formula  symmetry  system  functional  remark  result
Sb₄GaNAs₄  #82  -  rev-vdW-DF2  -  density of states within about 0.2 eV of the Fermi level 0.211 states/eV per atom
LaScRh  P4/nmm  -  PBEsol  -  density of states within about 0.2 eV of the Fermi level 1.185 states/eV per atom; Drude plasma energy (mean over directions) 4.073 eV; Drude plasma energy (in the basal plane) 3.540 eV; Drude plasma energy (along c) 4.971 eV; resistivity times mean free path, ρλ (mean over directions) 10.79 10⁻¹⁶ Ω m²; resistivity times mean free path, ρλ (in the basal plane) 12.83 10⁻¹⁶ Ω m²
MoTiN  #74  -  r2SCAN  -  density of states within about 0.2 eV of the Fermi level 0.582 states/eV per atom; Drude plasma energy (mean over directions) 3.891 eV; resistivity times mean free path, ρλ (mean over directions) 12.25 10⁻¹⁶ Ω m²
CuMoCo  #129  -  TM  doubtful: the cell isn't fully relaxed  density of states within about 0.2 eV of the Fermi level 0.779 states/eV per atom
Ni₂PtSi₄  #166  at 3 GPa  r2SCAN  -  density of states within about 0.2 eV of the Fermi level 0.252 states/eV per atom
Sc₂AsBi  #194  at 1.5 GPa  TM  -  density of states within about 0.2 eV of the Fermi level 0.397 states/eV per atom
Zn₂NiCoZr₂Sc₂  #107  at 8 GPa  WC  doubtful: the average over energy may be far from the value at the Fermi level itself, and can even change the other way  density of states within about 0.2 eV of the Fermi level 0.812 states/eV per atom
PtCa₂P  #38  -  LDA (VWN)  -  density of states within about 0.2 eV of the Fermi level 0.602 states/eV per atom; mean Fermi velocity 2.897 10⁵ m/s